* Cd2Hg2ZnSe2S3 (Cm): PBEsol+D3 (remark: doubtful: it includes the strain energy of another functional's geometry) heat of formation -0.50 eV/atom
* CaPtPdIn (F-43m), (110) face, 9.4 Å thick film: HSE (remark: doubtful) workfunction 3.11 eV
* AsSeCl (C2/m), sheet, 3 layers: r²SCAN hole effective mass (harmonic mean over directions) 0.722 mₑ
* FePtNi3 (Cm): r²SCAN net magnetization 1.09 μB/atom
* Sn3Cl8 (P21/c): BEEF-vdW (remark: doubtful: it includes the strain energy of another functional's geometry) heat of formation -1.07 eV/atom
* TiMoSe3Te (P3m1): r²SCAN average DOS within approximately ±0.4 eV of the Fermi level 0.362 states/eV per atom
* Y6AuSe5 (C2/m), P substituting for Se (site 3 of 3), 6.67% P: r²SCAN average DOS within approximately ±0.4 eV of the Fermi level 0.368 states/eV per atom
* TiMnPtAl (F-43m), (110) surface, 8.5 Å film: r2SCAN+rVV10 E_vac − E_VBM 4.76 eV
* LuLaO2 (R-3m), neutral La-site vacancy (VLa), supercell of 28 atoms: DFT-LDA average DOS within approximately ±0.4 eV of the Fermi level 0.303 states/eV per atom
* Ca2Cu4AlGe3 (C222), Cu-site Au (AuCu) (site 3 of 3), 1 of 12 replaced: PET-OMat-S (machine-learned potential) substitutional energy -0.49 eV
* Co5Pt6Cu, (010) surface slab, thickness ≈ 11 Å, indexed as {110} in the underlying tetragonal cell, Fe substituted for the outermost Co: HSE calculated VBM–CBM gap 0.00 eV
* Co5CuAl6 (Cmmm), (010) face, 6.1 Å thick film: r²SCAN (remark: doubtful: it includes the strain energy of another functional's geometry) γ_surf 2.25 J m⁻²